Calculated properties

Zr2Nb2AlGa (Imma) was studied in MACE-MPA-0 (machine-learned potential), where its volume equals 19.5 Å³ per atom.
Cu2GeS2Te (Imm2) was studied in PBEsol, where its lowest optical phonon at the zone centre (negative if imaginary) equals 65.08 cm⁻¹.
Within PET-OMat-S+D3(BJ) (machine-learned potential), GaIn3S4 (#8) is found to have a volume of 25.0 Å³ per atom.
Within HSE06, Co4Fe2MnPt2 (#156) ((0001) plane strained biaxially by +2%, remaining dimensions unchanged) (remark: doubtful: the cells may be in different spin or electronic states, so their differences needn't come from the stated change) is found to have a net magnetic moment of 2.12 μB per atom.
Ba2PdS (#166) (same cell size and shape as Ba2PdSe) was studied in PBEsol, where its elastic constant C33 equals 52.91 GPa, its elastic constant C44 equals 21.52 GPa, its Poisson's ratio (Hill average) equals 0.254, its longitudinal speed of sound in a polycrystal equals 3.311 km/s, its transverse speed of sound in a polycrystal equals 1.901 km/s and its elastic Debye temperature equals 193.3 K.
BaF10Ga2Sr (#44) was studied in r2SCAN, where its mean electron effective mass equals 0.58 electron masses.
VAu3 (Pm-3m) was studied in MACE-MPA-0 (machine-learned potential), where its longitudinal speed of sound in a polycrystal equals 3.221 km/s, its transverse speed of sound in a polycrystal equals 1.344 km/s and its elastic Debye temperature equals 173.9 K.
Within mBEEF, CsSe2V (#15) ((110)-layered antiferromagnetic order) is found to have a net magnetic moment of 0.00 μB per atom.
Ag3In4 (#12) was studied in PBEsol, where its density equals 8.184 g/cm³, its mean distance to the nearest neighbour equals 2.783 Å, its lattice constant a equals 7.575 Å, its lattice constant b equals 4.449 Å, its β of the conventional cell equals 105.1 ° and its mean distance from the Ag site to its 8 nearest neighbours equals 2.831 Å.
Within vdW-DF-cx, Ba3SiAlSn2 (Imm2) (on the lattice of Ba3GaAlSn2) is found to have a density of states within about 0.2 eV of the Fermi level of 0.541 states/eV per atom.
Within HSE06, CoNi (P4/nmm) is found to have a computed band gap of 0.00 eV.
Within PET-OMat-S (machine-learned potential), BiSeY2 (#227) is found to have a longitudinal speed of sound in a polycrystal of 3.912 km/s, a transverse speed of sound in a polycrystal of 2.146 km/s and an elastic Debye temperature of 235.1 K.
Within HSE03, CuGaOSe (#156) (at 2.5 GPa) is found to have a computed band gap of 0.71 eV.
Within MACE-MPA-0 (machine-learned potential), OTe5Y4 (#12) is found to have a volume of 37.9 Å³ per atom.
BeMgS6Zn4 (#8) ([100] axis strained uniaxially by -2%) was studied in PBEsol, where its mean electron effective mass equals 0.22 electron masses.
Within HSE06, Ge5Si2 (#160) (at 6 GPa) is found to have a computed band gap of 0.92 eV.
FeSi-type RuSi (#198) was studied in PBEsol (remark: doubtful: the gap is so narrow that the bands may be inverted), where its hole mass (harmonic mean over directions) equals 1.376 m_e.
Y2Co5P2 (P4/mmm) (-1.5% biaxial strain in the (001) plane) was studied in PBEsol+SOC, where its net magnetic moment equals 0.04 μB per atom.
NaCl-type CsF was studied in PBE0, where its computed smallest direct gap equals 8.226 eV.
Within MS2, C6HfSi4Zr (#8) is found to have a computed smallest direct gap of 0.614 eV.
AuInNiPd (#47) was studied in vdW-DF2, where its formation energy equals -0.15 eV per atom.
F6PdRu (#148) was studied in PBEsol+DMFT, where its largest lasting moment of a d shell in the paramagnet equals 1.876 μB and its largest instantaneous moment of a d shell equals 2.083 μB.
Within r2SCAN, GeNiRhSi3 (#8) (remark: doubtful: the average over energy may be far from the value at the Fermi level itself, and can even change the other way) is found to have a density of states within about 0.4 eV of the Fermi level of 0.232 states/eV per atom.
Within r2SCAN, I3LuO9 (#14) (same cell size and shape as EuI3O9) is found to have a shear modulus (Hill average) of 24.65 GPa, a Young's modulus (Hill average) of 55.32 GPa, a Poisson's ratio (Hill average) of 0.122, a longitudinal speed of sound in a polycrystal of 3.117 km/s and a transverse speed of sound in a polycrystal of 2.045 km/s.
Cu2Ga2S5Zn (#8) was studied in HSE06, where its computed smallest direct gap equals 1.726 eV.
C7H8Se (P21) was studied in rVV10, where its mean distance from the Se site to its first shell of neighbours equals 1.499 Å.
CFeGaV (#164) was studied in PBEsol, where its computed band gap equals 0.00 eV.
Fe5NiPd3Pt (#99) (ε_biax = -1% in the (100) plane) was studied in PBEsol, where its net magnetic moment equals 1.62 μB per atom.
Within PBEsol, Bi2ClS3ScSe (#8) (ε_biax = +0.75% in the (001) plane) (remark: doubtful: it relaxed to a cell whose proportions differ from the given one's by over 8%) is found to have a volume of 23.1 Å³ per atom.
Within PET-OMat-S (machine-learned potential), K2MgSSe3Zr (#1) is found to have a volume of 26.0 Å³ per atom.
NbNiRu2 (#123) (ε_biax = -3.6% in the (100) plane) was studied in OFR2, where its density of states within about 0.2 eV of the Fermi level equals 0.839 states/eV per atom and its mean Fermi velocity equals 4.203 10⁵ m/s.
Within HSE06, BaGeO3 (#166) (same cell size and shape as BaSiO3) is found to have a computed band gap of 4.78 eV.